Computed values

CdHg2ZnTe4 [P-42m], neutral Hg-on-Cd antisite, 32-atom cell, from the pure elements; r²SCAN; defect formation energy 0.73 eV
CoAuSn<sub>4</sub>, (10-10)-oriented film, slab thickness ca. 8 Å, Miller indices {211} in the underlying cubic lattice, Bi substitution at the outermost Sn positions; r²SCAN (remark: doubtful: a label or description may not fit the structure that was computed); DOS within ~0.2 eV of E<sub>F</sub> 0.479 states/eV per atom
Sc2GeTe4 [I-4m2]; PET-OMat-S (machine-learned potential) (remark: without LO-TO splitting); ω<sub>max</sub>(Γ) 217 cm-1
MgPb2S2Se [P3m1], (11-20) surface, 6.1 Å film; HSE; average nearest-neighbor distance ⟨d<sub>NN</sub>⟩ 2.591 Å; extent of the slab's atomic coordinates along the surface normal 4.207 Å; minimum distance between any two atoms 2.436 Å
VCrFeSi [F-43m]; GGA-PBEsol; c<sub>12</sub> 183.7 GPa; c<sub>44</sub> 142.5 GPa; highest spin moment of any atom 0.659 μB; polycrystalline Poisson's ratio ν (Hill average) 0.288; longitudinal wave velocity of the polycrystalline aggregate 7.781 km/s; shear sound speed (polycrystalline) 4.249 km/s
Nb4FeP [P4/mcc], neutral P-on-Fe antisite, 24-atom cell; r²SCAN; mean outward relaxation of the nearest neighbours around the defect 0.021 Å; greatest distance moved by any host atom 0.034 Å
NbCo<sub>9</sub>Al<sub>2</sub> [P4/mmm]; r²SCAN; DOS within ~0.4 eV of E<sub>F</sub> 0.795 states/eV per atom; spin polarization near the Fermi level -69.71 %; highest spin moment of any atom 1.594 μB
Sr<sub>4</sub>Ta<sub>2</sub>PN<sub>5</sub> [P1], middle pair; MS-B86bl (remark: doubtful: it includes the strain energy of another functional's geometry); pairwise interaction energy ΔE<sub>int</sub> (positive = repulsive) -0.540 eV